Computed values

HSE06 ΔSCF on r2SCAN+rVV10 geometries run on hydroxylated monoclinic HfO2(-111) surface (2.3 terminal OH/nm², 2.3 bridging OH/nm²), Hf atom (in C7H11HfN; bonded to N and 5 C, and to 4 O of the surface) of the adsorbed product of the step O-H* + O-Hf(C5H5)(NMe2)2* → (O)2Hf(C5H5)(NMe2)* + HNMe2 (earlier: HfCp(NMe2)3 binds at O-H and loses NMe2 as HNMe2), coverage 0.76 per nm² (remark: its lab check passed, but had no case like this; the product may have lower forms; less sure for a transition metal in a compound) finished: ΔBE(Hf 4f7/2) vs. the substrate peak = -0.54 eV